the reaction CH3CH(CH3)OH* → CH3CH(CH3)O* + H* on Ru(0001) precovered with 5.9 CH3 per nm², 1.02 nm² cell; harmonic transition-state theory on r²SCAN+rVV10//rev-vdW-DF2 (remark: the same calculation in rev-vdW-DF2 missed its lab check on clean surfaces' barriers; any barrier to entering the layer is left out; may be too fast, as any rise to the separated fragments isn't counted); log10 of the reaction probability per collision from the gas (300 °C, if the layer doesn't block it): -1.8
cubic AlRh (Pm-3m, #221), vacancy-assisted Sc migration, replacing aluminum, with an aluminum-site vacancy as its partner; PBEsol on r²SCAN geometries (remark: not checked against measurements); solute-vacancy binding energy (positive if they attract): 0.03 eV